Formula & System & Method & Remark & Average first-shell distance around silicon [Å] & Si off-centering distance [Å] & Mean bond distance between the atom to be replaced and its first neighbours in the perfect host crystal [Å] \\
\hline
AlSb (F-43m) with a substitutional silicon concentration of 1.1×10²¹ cm⁻³ (6.25% of the antimony sublattice) & charge-neutral periodic doping, cell fixed to the undoped r2SCAN+rVV10 lattice, dopant site symmetry -43m & r2SCAN & not checked against measurements & 2.461 & 0.00 & 2.667 \\